First-principles data

Compound & Space group & System & Method & Result \\
\hline
KBaRu2O6 & Pmmm, No. 47 & - & PBEsol+DMFT & maximum PM-phase persistent d-shell moment 1.080 μ_B; maximum instantaneous local moment of a d shell 1.874 μ_B; quasiparticle mass enhancement 1/Z 2.195 \\
CrW$_{2}$Ni$_{9}$ & P$\bar{3}$m1 & - & PBEsol+DMFT & maximum PM-phase persistent d-shell moment 3.997 μ_B; maximum instantaneous local moment of a d shell 4.132 μ_B \\
Co$_{2}$Sn$_{3}$ & P$\bar{3}$m1 & - & PBEsol+DMFT & maximum PM-phase persistent d-shell moment 0.112 μ_B; maximum instantaneous local moment of a d shell 1.340 μ_B; quasiparticle mass enhancement 1/Z 1.322 \\
MnGa$_{4}$ & Im$\bar{3}$m & under biaxial strain of +1% in the (001) plane & PBEsol+DMFT & maximum PM-phase persistent d-shell moment 0.706 μ_B; maximum instantaneous local moment of a d shell 2.023 μ_B; quasiparticle mass enhancement 1/Z 1.746 \\
Hf$_{3}$Mo$_{2}$Pd & P4/mmm & cell parameters taken from Nb$_{3}$Mo$_{2}$Pd & PBEsol+DMFT & maximum PM-phase persistent d-shell moment 0.160 μ_B; maximum instantaneous local moment of a d shell 1.737 μ_B; quasiparticle mass enhancement 1/Z 1.098 \\
CaVB$_{4}$ & P6/mmm & - & PBEsol+DMFT & maximum PM-phase persistent d-shell moment 0.177 μ_B; maximum instantaneous local moment of a d shell 1.772 μ_B; quasiparticle mass enhancement 1/Z 1.125 \\
Mn$_{2}$OsSn & F$\bar{4}$3m & - & PBEsol+DMFT & maximum PM-phase persistent d-shell moment 3.567 μ_B; maximum instantaneous local moment of a d shell 3.730 μ_B \\
Zr2PdGa & P4/mmm & - & PBEsol+DMFT & maximum PM-phase persistent d-shell moment 0.024 μ_B; maximum instantaneous local moment of a d shell 0.801 μ_B; quasiparticle mass enhancement 1/Z 1.008 \\
Co$_{2}$CuAl & Fm$\bar{3}$m & - & PBEsol+DMFT & maximum PM-phase persistent d-shell moment 0.424 μ_B; maximum instantaneous local moment of a d shell 1.430 μ_B; quasiparticle mass enhancement 1/Z 1.718 \\
InFeF$_{6}$ & P$\bar{1}$ & - & PBEsol+DMFT & maximum PM-phase persistent d-shell moment 4.805 μ_B; maximum instantaneous local moment of a d shell 4.823 μ_B \\
HfZrTiMnAl3 & P3m1 & - & PBEsol+DMFT & maximum PM-phase persistent d-shell moment 2.195 μ_B; maximum instantaneous local moment of a d shell 2.858 μ_B \\
Sc$_{3}$Ni$_{6}$Zn$_{2}$In & Immm & - & PBEsol+DMFT & maximum PM-phase persistent d-shell moment 0.091 μ_B; maximum instantaneous local moment of a d shell 0.980 μ_B; quasiparticle mass enhancement 1/Z 1.249 \\